At the r2SCAN level, monoclinic IrSiTe (#14) (evaluated at temperature T = 300 K) shows an a-axis lattice thermal conductivity of a single 100 nm grain of 9.8 W/(m·K), a single-grain lattice thermal conductivity κl (b axis, 100 nm grain) of 13 W/(m·K) and a lattice thermal conductivity along the c axis within a single 100 nm grain of 11 W/(m·K).

According to r2SCAN+U, rhombohedral SrNi(SO4)2 (#148) (evaluated at temperature T = 300 K) has an a-axis lattice thermal conductivity of a single 100 nm grain of 2.4 W/(m·K), a single-grain lattice thermal conductivity κl (b axis, 100 nm grain) of 2.4 W/(m·K) and a lattice thermal conductivity along the c axis within a single 100 nm grain of 1.5 W/(m·K).

At the r2SCAN level, monoclinic Ba2SiO2S2 (#11) (evaluated at temperature T = 600 K) shows an a-axis lattice thermal conductivity of a single 100 nm grain of 0.75 W/(m·K), a single-grain lattice thermal conductivity κl (b axis, 100 nm grain) of 1.4 W/(m·K) and a lattice thermal conductivity along the c axis within a single 100 nm grain of 0.80 W/(m·K).

At the r2SCAN level, monoclinic BiSiF7 (#4) (evaluated at temperature T = 300 K) shows an a-axis lattice thermal conductivity of a single 100 nm grain of 1.0 W/(m·K), a single-grain lattice thermal conductivity κl (b axis, 100 nm grain) of 1.2 W/(m·K) and a lattice thermal conductivity along the c axis within a single 100 nm grain of 0.91 W/(m·K).

According to r2SCAN, SrNiOS (P4/nmm) (at 300 K) has an a-axis lattice thermal conductivity of a single 100 nm grain of 5.9 W/(m·K), a single-grain lattice thermal conductivity κl (b axis, 100 nm grain) of 5.9 W/(m·K) and a lattice thermal conductivity along the c axis within a single 100 nm grain of 2.0 W/(m·K).

At the r2SCAN level, orthorhombic HoPS (#62) (evaluated at temperature T = 600 K) shows an a-axis lattice thermal conductivity of a single 100 nm grain of 2.9 W/(m·K), a single-grain lattice thermal conductivity κl (b axis, 100 nm grain) of 3.5 W/(m·K) and a lattice thermal conductivity along the c axis within a single 100 nm grain of 1.2 W/(m·K).

At the r2SCAN level, delafossite AgRhO2 (R-3m) (at 300 K) shows an a-axis lattice thermal conductivity of a single 100 nm grain of 37 W/(m·K), a single-grain lattice thermal conductivity κl (b axis, 100 nm grain) of 37 W/(m·K) and a lattice thermal conductivity along the c axis within a single 100 nm grain of 20 W/(m·K).

According to r2SCAN+U, SrNi2O4 (P21/m) (at 300 K) has an a-axis lattice thermal conductivity of a single 100 nm grain of 5.9 W/(m·K), a single-grain lattice thermal conductivity κl (b axis, 100 nm grain) of 2.5 W/(m·K) and a lattice thermal conductivity along the c axis within a single 100 nm grain of 3.8 W/(m·K).

At the r2SCAN+rVV10 level, monoclinic K2B2Se7 (#15) (evaluated at temperature T = 600 K) shows an a-axis lattice thermal conductivity of a single 100 nm grain of 0.52 W/(m·K), a single-grain lattice thermal conductivity κl (b axis, 100 nm grain) of 0.31 W/(m·K) and a lattice thermal conductivity along the c axis within a single 100 nm grain of 0.41 W/(m·K).

According to r2SCAN, orthorhombic Al5As3S3 (#25) (evaluated at temperature T = 300 K) has an a-axis lattice thermal conductivity of a single 100 nm grain of 15 W/(m·K), a single-grain lattice thermal conductivity κl (b axis, 100 nm grain) of 4.8 W/(m·K) and a lattice thermal conductivity along the c axis within a single 100 nm grain of 6.9 W/(m·K).

At the r2SCAN+U level, tetragonal FeRuO4 (#109) (evaluated at temperature T = 600 K) shows an a-axis lattice thermal conductivity of a single 100 nm grain of 5.0 W/(m·K), a single-grain lattice thermal conductivity κl (b axis, 100 nm grain) of 5.0 W/(m·K) and a lattice thermal conductivity along the c axis within a single 100 nm grain of 5.6 W/(m·K).

According to r2SCAN, triclinic Y3TaO7 (#2) (evaluated at temperature T = 300 K) has an a-axis lattice thermal conductivity of a single 100 nm grain of 2.2 W/(m·K), a single-grain lattice thermal conductivity κl (b axis, 100 nm grain) of 2.2 W/(m·K) and a lattice thermal conductivity along the c axis within a single 100 nm grain of 2.5 W/(m·K).